First-principles data

PBEsol on HSE06 geometries predicts that interstitial H (charge -1; 1.7 Å into the 4H-SiC from the interface; nearest its centre are H at 0.0 Å, C at 1.1 Å and Si at 2.0 Å) in a stack of SiO2 on 4H-SiC(1-100) (remark: atoms' shifts narrowly missed their lab check; one small model of the interface) has a defect-induced initial-state C 1s core-level shift for one atom 3.4 Å from the defect center of -0.41 eV, an initial-state O 1s BE shift due to the defect for the atom with the lower of 2 distinct values 3.5 Å from its center of -3.74 eV, a change in O 1s binding energy on introducing the defect (initial-state model, single atom, higher in value of 2 kinds of site 3.5 Å from the defect centre) of -0.55 eV and a defect-induced initial-state C 1s core-level shift for one atom 3.5 Å from the defect center of -0.78 eV.